Simulation summary

[r2SCAN+U] TiFeSbO6 in P42nm, (110) face: E_ads(CO) on a metal or metalloid ion = -0.55 eV
[r2SCAN meta-GGA] LaMg3 in Fm-3m: E_f = -0.15 eV atom⁻¹; vs experiment: formation enthalpy -51.7 kJ/mol (DO3)
[r2SCAN meta-GGA] RbCdGe in P21/c, (10-1) surface: surface energy σ = 0.28 J/m^2
[r2SCAN meta-GGA] zirconium nickel germanide ZrNiGe in Pnma, (201) face, no spin: surface energy σ = 2.12 J/m^2
[r2SCAN+rVV10] Mo32OS63 in P3m1: E_f = -1.00 eV atom⁻¹
[revTPSS] intermetallic Rh6Ga19 in C2/m: V/N = 15.8 Å³/atom
[r2SCANh] Zn8Ge4Si4AsP15 in P1: calculated band-gap energy = 1.89 eV
[r2SCAN meta-GGA] europium hydride Eu4H9 in I4/mmm: G-modulus = 38 GPa, elastic modulus (E) = 90 GPa
[r2SCAN meta-GGA] lanthanum germanide La4Ge7 in C2221, (011) face: surface energy σ = 0.78 J/m^2
[r2SCAN meta-GGA] niobium sulfide NbS in P-6m2: E_f = -1.07 eV atom⁻¹
[DFT (PBEsol)] Ta3AsTe3 in P63/m: mass per unit volume = 10.27 g/cm³, energy above the convex hull of competing phases = 7 meV/atom, DOS at the Fermi level = 0.26 per eV per atom
[r2SCAN+rVV10] CdCu2SiTeSe3 in Cm: total magnetic moment per atom = 0.00 μ_B/atom
[r2SCAN meta-GGA] aluminum hafnium nitride AlHf4N3 in P63/mmc, dilute Nb impurity: enthalpy of dissolution per Nb atom = 0.33 eV, enthalpy of dissolution per Nb atom at saturation = 0.69 eV, ΔV per Nb atom = -2.3 Å3
[G₀W₀@HSE06] Zn2Al2O5 in R3m, start: HSE06: min. Eg^dir (G0W0, HSE06 start) = 5.25 eV, Eg^dir − Eg (HSE06+G0W0) = 0.03 eV
[r2SCAN meta-GGA] silver cadmium indium sulfide AgCdInS3 in P21: mass per unit volume = 4.79 g/cm³, energy above the convex hull of competing phases = 1 meV/atom, E_coh per atom = 3.19 eV atom⁻¹
[r2SCAN meta-GGA] vanadium iron germanide VFe14Ge in Cmmm: G-modulus = 70 GPa, elastic modulus (E) = 183 GPa